Ti6BiN (R-3m)
functional: r2SCAN
maximum ρλ over the transport axes: 26.4 ×10⁻¹⁶ Ω m²

BaPdSi3 (I4mm)
functional: r2SCAN
maximum ρλ over the transport axes: 24.5 ×10⁻¹⁶ Ω m²

CuY$_2$ (C2/m, monoclinic)
functional: r2SCAN
maximum ρλ over the transport axes: 44.0 ×10⁻¹⁶ Ω m²
current spin polarisation P: -18 %

ordered Mg$_{0.5}$Zn$_{0.5}$Au$_7$ (P4/mmm, tetragonal)
functional: r2SCAN
maximum ρλ over the transport axes: 10.7 ×10⁻¹⁶ Ω m²

ZrNiRhCu (Pmmm)
functional: r2SCAN
maximum ρλ over the transport axes: 40.7 ×10⁻¹⁶ Ω m²

Hg$_{11}$K$_3$ (Immm, orthorhombic)
functional: r2SCAN
maximum ρλ over the transport axes: 35.1 ×10⁻¹⁶ Ω m²

Bi$_2$Pd$_7$Te$_2$ (C2/m, monoclinic)
functional: r2SCAN
maximum ρλ over the transport axes: 28.1 ×10⁻¹⁶ Ω m²

Ta4Ir5Zn (P4/mmm)
functional: r2SCAN
maximum ρλ over the transport axes: 12.3 ×10⁻¹⁶ Ω m²

Al$_7$Au$_2$Y$_3$ (Cmmm, orthorhombic)
functional: r2SCAN
maximum ρλ over the transport axes: 43.7 ×10⁻¹⁶ Ω m²

Al$_5$Ag (P4/mmm, tetragonal)
functional: r2SCAN
maximum ρλ over the transport axes: 10.8 ×10⁻¹⁶ Ω m²

BiZr$_2$ (Cmcm, orthorhombic)
functional: r2SCAN
maximum ρλ over the transport axes: 21.5 ×10⁻¹⁶ Ω m²
current spin polarisation P: 22 %

Pt$_2$Mg (Cmcm, orthorhombic)
functional: r2SCAN
maximum ρλ over the transport axes: 18.8 ×10⁻¹⁶ Ω m²

InPt$_2$Ca$_3$ (Immm, orthorhombic)
functional: r2SCAN
maximum ρλ over the transport axes: 22.3 ×10⁻¹⁶ Ω m²

Ta2VRu3 (Cmmm)
functional: r2SCAN
maximum ρλ over the transport axes: 29.7 ×10⁻¹⁶ Ω m²

RuNiCr$_2$ (I4/mmm, tetragonal)
functional: r2SCAN
maximum ρλ over the transport axes: 13.1 ×10⁻¹⁶ Ω m²

Y2Sc3Si4 (P21/c)
functional: r2SCAN
maximum ρλ over the transport axes: 41.4 ×10⁻¹⁶ Ω m²

GaFeVC (P$\bar{3}$m1, trigonal)
functional: r2SCAN
maximum ρλ over the transport axes: 73.3 ×10⁻¹⁶ Ω m²

SnAg$_2$ (C2/m, monoclinic)
functional: r2SCAN
maximum ρλ over the transport axes: 14.2 ×10⁻¹⁶ Ω m²

Al$_4$AuPt (P4/mmm, tetragonal)
functional: r2SCAN
maximum ρλ over the transport axes: 10.0 ×10⁻¹⁶ Ω m²

CaPdAl3 (I4mm)
functional: r2SCAN
maximum ρλ over the transport axes: 12.4 ×10⁻¹⁶ Ω m²

Mg2AgAl (Amm2)
functional: r2SCAN
maximum ρλ over the transport axes: 16.8 ×10⁻¹⁶ Ω m²

Nb2PdAl3 (P63/mmc)
functional: r2SCAN
maximum ρλ over the transport axes: 48.1 ×10⁻¹⁶ Ω m²

ScY$_3$Si$_2$C (Immm, orthorhombic)
functional: r2SCAN
maximum ρλ over the transport axes: 179 ×10⁻¹⁶ Ω m²

Mn$_5$MoV$_6$ (Immm, orthorhombic)
functional: r2SCAN
maximum ρλ over the transport axes: 14.4 ×10⁻¹⁶ Ω m²
current spin polarisation P: -11 %